Calculated properties

According to LDA, K2NaI3 (P-3m1, no. 164) has a calculated smallest direct gap of 3.454 eV.